Computed values

- Li2InAlSe4 (I-42m), Pb substituting for In, 1 in 4: r2SCAN substitution energy 1.32 eV